According to r2SCAN, monoclinic RbBa2IrO6 (space group P2_1/c) (remark: the magnetic order is undecided) has a magnetic moment per atom of 0.20 μB/atom. At the r2SCAN level, the (211) CuAl2-type Mn2B surface shows a work function φ of 4.65 eV. According to r2SCAN, the (310) surface of MnSc2S4 (space group Fd-3m) has a γ_surf of 0.76 J/m². At the r2SCAN level, Ni3InSn2 (space group P6/mmm) shows a ΔHf of -0.24 eV per atom.